r2SCAN predicts that LaAcTi2O6 (R32) has a maximum local magnetic moment of 0.63 μB, a volume magnetization μ<sub>0M</sub> of 0.18 T, a magnitude of the spin polarization at the Fermi level of 99 % and an energetic preference for ferromagnetism over the lowest-lying alternative ordering of 4 meV per magnetic atom.